Computed values

[r2SCAN+rVV10] α-AlF3(11-20), ligand transfer F* + SiHCl(CH3)2 → Cl* + SiHF(CH3)2, which hands Cl to a top Al atom (originally bonded to 5 F), 1.39 nm² cell: r(Cl-Al) at the TS, bond formed = 2.26 Å, r(Si-F) at the TS, bond formed = 2.04 Å, Si-Cl separation at the saddle point (bond broken in the reaction) = 2.61 Å, lower bound on the imaginary frequency of the first-order saddle point = 139 cm^-1